DFT results

PBEsol on HSE06 geometries predicts that a defect pair of vanadium replacing Si and a Si vacancy in 4H-silicon carbide (4H polytype, charge -1, spin 1, on the hexagonal site of Si and the quasi-cubic site of Si, about Cs symmetry, nucleus: C with 3 Si at 1.83 Å, 3.33 Å from the atom with the most spin, mean of 2 alike) has an isotropic HFCC for ¹³C of 49.8 MHz, a ¹³C anisotropic hyperfine parameter b (A∥ = a + 2b) of 19.6 MHz and a Voronoi spin population of the atom of 0.461 electrons.
HSE gives Pt on C's site in C in Fd-3m (charge -1, spin 3/2, about Td symmetry, nucleus: C with 3 C at 1.49 Å and 1 Pt at 1.88 Å, 1.88 Å from the atom with the most spin, mean of 4 alike) an isotropic HFCC for ¹³C of 9.37 MHz, a ¹³C anisotropic hyperfine parameter b (A∥ = a + 2b) of 11.2 MHz, a Voronoi spin population of the atom of 0.292 electrons, a s-orbital spin population in the atom's PAW sphere of 0.010 electrons and a PAW-sphere p spin population of the atom of 0.180 electrons.